First-principles data

When a (001)-oriented IrAsTe surface in P2_1/c, monoclinic (12.4 Å film) is calculated with PET-OMAD-S (machine-learned potential), the surface energy is 1.01 J/m2.

We ran SevenNet-l3i5 (machine-learned potential) on a (100)-oriented In2BSb3 surface in I-4m2, tetragonal (6.4 Å film) and found that its surface energy is 0.34 J/m2.